formula; symmetry; system; theory; result
Hf2ZrCN2; #156; -1.5% axial strain in the [11-20] direction; HSE06; "density of states within about 0.2 eV of the Fermi energy 0.224 states/eV per atom; energy difference ΔE with respect to the unstrained lattice 3.940 meV/atom; stress along the uniaxial loading direction (positive for tension) -7.243 GPa"
TiRhAl2; P4mm; on the lattice of TiAgAl2; PBEsol; calculated E_gap 0.00 eV
NiAg2In4; #166; -; optB86b-vdW; density of states within about 0.2 eV of the Fermi energy 0.436 states/eV per atom
BaCuIn5; #123; -; AM05; volume 25.6 Å³/atom